* wurtzite GaN (P63mc), B on Ga's site next to interstitial N, charge +3, Cs symmetry, local vibrational mode: the 4th highest of 13: r2SCAN fraction of the mode's kinetic energy localized on the defect's B atom 0.45, kinetic energy distribution (KED) fraction of the mode for N at 1.32 Å from the defect N (higher-share atom of 2) 0.16, fraction of the mode's kinetic energy on an N atom 1.32 Å from the defect N (smaller fraction of 2 such atoms) 0.14, fraction of the mode's kinetic energy on one N atom 1.46 Å from the defect B atom 0.10, fraction of the mode's kinetic energy on one N atom 1.45 Å from the defect B atom 0.10, fraction of the mode's kinetic energy localized on the defect's N atom 0.03